DFT results

[r2SCAN] Ca₂ZrPt₃Si₄ (P-4m2): ħω_p (intraband, unscreened) = 3.71 eV, minimum unscreened plasma energy over polarizations = 1.89 eV, energy of the lowest plasmon mode = 17.04 eV, negative of the ratio of the real to the imaginary part of the permittivity at 633 nm = 0.15, opaque-surface solar absorptance α_sol = 43 %, luminous transmittance of a 10 nm thick film = 26 %
[r2SCAN] Mg8RhAg2 (C2/m): reflectivity at 450 nm = 70 %, reflectivity at 550 nm = 71 %, reflectivity at 633 nm = 65 %, reflectivity at 650 nm = 64 %
[r2SCAN] AcAmN₂ (R-3m): average interband dielectric loss factor ε″ over the 800–2500 nm band = 10
[r2SCAN] ZrPd2Au (I4/mmm): ⟨q_Bader⟩(Zr) = 1.81 e, ⟨q_Bader⟩(Pd) = -0.52 e, ⟨q_Bader⟩(Au) = -0.77 e
[r2SCAN] CsEr₂Cu₃S₅ (Cmcm): me* = 0.70 m₀
[r2SCAN] Co₂Ga₂Sn (P-3m1): position of the reflectivity dip = 410 nm, reflectivity at the dip = 39 %
[r2SCAN+rVV10] Rb₆PbBr₈ (R-3): density-of-states mass of conduction electrons = 5.9 m₀, effective density of states for electrons at T = 300 K = 3.6e+20 cm⁻³, spacing of the two lowest CBs = 0.06 eV, mh* = 15 m₀, valence-band density-of-states effective mass = 9.8 m₀, effective DOS Nv (T = 300 K) = 7.7e+20 cm⁻³
[r2SCAN] Sr₂Pd₃AlSi₄ (P-4m2): ħω_p (intraband, unscreened) = 4.86 eV, minimum unscreened plasma energy over polarizations = 3.22 eV, energy of the lowest plasmon mode = 14.85 eV, negative of the ratio of the real to the imaginary part of the permittivity at 633 nm = 0.60, opaque-surface solar absorptance α_sol = 39 %, luminous transmittance of a 10 nm thick film = 44 %